Simulation summary

Crystal & System & Method & Remark & Result \\
\hline
amorphous phase of In2O3 & reaction In-O + NH3 → In-NH2 + H-O of one molecule with one In-O bond, at one 2.1 Å bond picked for a low transition state, with the attacked In bonded to 5 O, and the leaving O to 4 In at angles of 109°, 122° and 123° to the bond & r2SCAN on r2SCAN+rVV10 geometries & barely checked against measurements; a learned potential made the glass; other bonds change too; probably about 0.2 eV too low, to judge by coupled cluster on molecules; the search is unsure in glasses with a metal; includes the molecule's move from another atom, where it may react more easily; leaves out any barrier to the bond's final parting & activation energy E_a from the lowest-energy pre-reaction state at the bond 0.18 eV \\
uncovered GaAs (110) crystal face & etch step (*As)2(*AsF)GaF → the surface without it + GaF(g) (GaF leaving; once the site has reacted with 1 F2), 1.35 nm² cell & rev-vdW-DF2//r2SCAN+rVV10 & not checked against measurements; a spin crossing wasn't calculated; a structure isn't fully relaxed; it's only for a move to another site; the saddle may be that of another motion & reaction barrier height 2.12 eV; ΔE‡_rev (adsorbed products → TS) 1.03 eV \\
hydroxyl-covered α-Al2O3(0001) surface bearing 15.3 bridging OH groups nm⁻² & reaction W(CO)6 → W(CO)5* + CO (neutral ligand's displacement), 1.37 nm² cell & RPBE//r2SCAN+rVV10 & not checked against measurements; a lower path may exist & barrier height referenced to the adsorbed state 2.08 eV; apparent activation energy (TS relative to the separated reactants) 2.25 eV; ΔE‡_rev (adsorbed products) 0.47 eV; overall activation energy, largest rise from any state to a later one, with desorption included 2.25 eV \\
hydroxylated α-cristobalite SiO2(101) with 4.9 single silanols per nm² & reaction O-WCl4* + BEt3 → O-WEtCl3* + BEt2Cl (ligand swap with a co-reactant; following O-H* + WCl5 → O-WCl4* + HCl; the grafted W is bonded to one O and one OH of the surface), 1.63 nm² cell & rev-vdW-DF2//r2SCAN+rVV10 & not checked against measurements; the reference surface relaxed to a lower form & barrier height referenced to the adsorbed state 0.97 eV; apparent activation energy (TS relative to the separated reactants) 0.43 eV; ΔE‡_rev (adsorbed products) 0.50 eV; overall activation energy, largest rise from any state to a later one, with desorption included 0.97 eV \\
Ge(100)-(2×1) passivated with one I per dimer atom (two per dimer) & etch step (*Ge)2(*GeI)GeI + I(g) → (*Ge)2GeI2 + *GeI• (I• breaking the Ge-Ge dimer bond), 1.28 nm² cell & rev-vdW-DF2//r2SCAN+rVV10 & r2SCAN+rVV10 missed its lab check on barriers; a barrierless path may exist; its electronic state is in doubt; semilocal DFT tends to lower or remove radicals' barriers & E(TS) − E(adsorbed state) 0.42 eV; max_(i<j) (E_j − E_i) along the reaction path 0.42 eV \\
(10-10) surface of fluorinated wurtzite-type ZnO, 11.9 F atoms/nm² & ligand transfer F* + SiH4 → H* + SiH3F, which hands H to a top Zn atom (originally bonded to 4 F and 1 O), 1.34 nm² cell & HSE06-D3(BJ)//r2SCAN+rVV10 & r2SCAN+rVV10 missed its lab check on barriers; the surface is metastable, as it has a lower form & E(TS) − E(adsorbed state) 0.65 eV; energy of the transition state relative to the isolated reactants 0.31 eV; barrier for the reverse step, starting from the adsorbed products 0.71 eV; overall energy barrier, desorption included (largest energy rise from any state to any later state) 0.65 eV \\
NH2/NH3-terminated GaN(0001) (3:1 ratio, one ligand on every top Ga) & etch step *Ga + *NH2 + HF(g) + NH3(g) → *Ga-F + NH3(g) + NH3(g) (HF turning NH2 into NH3, with NH3 as the proton's relay), 1.05 nm² cell & ωB97M-V//r2SCAN+rVV10 & not checked against measurements; the polar slab has an unscreened field & E_a (relative to an intermediate) 1.25 eV; energy of the transition state relative to the isolated reactants 0.06 eV; reverse barrier from an intermediate 0.91 eV \\
Si(111), with one H on each top Si atom & etch step (*Si)GeF3 → *SiF + GeF2(g) (GeF2 leaving), 1.15 nm² cell & HSE06-D3(BJ)//r2SCAN+rVV10 with a ωB97M-V cluster correction & r2SCAN+rVV10 missed its lab check on barriers & reaction barrier height 1.17 eV \\
otherwise H-covered Si(111) & reaction F* + H* → HF(g) (recombinative desorption) at two neighbouring top atoms (Ge-F and Ge-H), 1.15 nm² cell & rev-vdW-DF2//r2SCAN+rVV10 & r2SCAN+rVV10 missed its lab check on barriers; a state with two lone dangling bonds may have a lower, spin-polarized form & forward activation energy 1.61 eV; ΔE‡_rev (adsorbed products) 0.15 eV; overall activation energy, largest rise from any state to a later one, with desorption included 2.02 eV \\
NH2/NH-terminated β-Si3N4(0001) (6.0 NH2/nm², 6.0 NH/nm²) & etch step (*N)2(*NH)Ge(NH2) + HF(g) + H2O(g) → (*N)2(*NH)GeF + H2O(g) + NH3(g) (HF replacing NH2, with H2O as the proton's relay; Ge in place of the reacting Si atom), 1.50 nm² cell & RPBE//r2SCAN+rVV10 & r2SCAN+rVV10 missed its lab check on barriers & E_act (adsorbed reactants → TS) 1.01 eV \\
clean monoclinic HfO2(-111) & reaction GaEt3 → GaEt2* + Et* (dissociative adsorption), 1.31 nm² cell & r2SCAN+rVV10 & this method missed its lab check on barriers; a lower path may exist & barrier height referenced to the adsorbed state 0.50 eV; apparent activation energy (TS relative to the separated reactants) -1.38 eV; reverse reaction barrier 0.03 eV; ΔE‡_overall, largest rise from any state to a subsequent one 0.50 eV \\
(NH2 + H)/AlN(10-10) (1 NH2 per top Al site, 1 H per top N site) & etch step *Al + *NH2 + HCl(g) → *Al-Cl + NH3(g) (HCl turning NH2 into NH3; once the site has reacted with 1 HCl), 0.93 nm² cell & HSE06-D3(BJ)//r2SCAN+rVV10 & not checked against measurements; includes the relief of any strain from the step before; no saddle was found & E_act (adsorbed reactants → TS) 3.02 eV \\
bare InAs(110) & reaction H2O → OH* + H* (dissociative adsorption), 1.57 nm² cell & HSE06-D3(BJ)//r2SCAN+rVV10 & r2SCAN+rVV10 missed its lab check on barriers & barrier height referenced to the adsorbed state 1.70 eV; apparent activation energy (TS relative to the separated reactants) 0.88 eV; reverse reaction barrier 0.57 eV \\
(2×1) phase of H-covered Ge(001) & reaction Si3H8(g) + H* → Si2H5* + SiH4(g) (exchange with a surface group; the molecule's Si atom gives one of its own H atoms to the leaving group, and takes the surface's) at a surface Sn atom next to Ge, 2.56 nm² cell & ωB97M-V//r2SCAN+rVV10 & not checked against measurements; a lower path may exist & barrier height referenced to the adsorbed state 1.75 eV; apparent activation energy (TS relative to the separated reactants) 1.14 eV; ΔE‡_rev (adsorbed products) 2.02 eV; overall activation energy, largest rise from any state to a later one, with desorption included 1.75 eV \\
adsorbate-free anatase TiO2(101) & reaction MeOH → OMe* + H* (dissociative adsorption), 1.16 nm² cell & RPBE//r2SCAN+rVV10 & r2SCAN+rVV10 missed its lab check on barriers & E_act (adsorbed reactants → TS) 0.65 eV; ΔE‡ relative to separated reactants 0.24 eV; reverse barrier height 0.46 eV \\
clean AlAs(110) & reaction Te(C2H5)2(g) → TeC2H5* + C2H5* (dissociative adsorption; TeC2H5 goes to the As atom and C2H5 to the Al atom) at two bonded surface atoms (bare Al and bare As), 1.36 nm² cell & RPBE//r2SCAN+rVV10 & r2SCAN+rVV10 missed its lab check on barriers & E_act (adsorbed reactants → TS) 1.60 eV; ΔE‡ relative to separated reactants 1.08 eV; reverse barrier height 1.62 eV \\